Computed values

Compound; Theory; Surface energy [J/m²]
Heusler InCu2Sc (331); r2SCAN; 1.5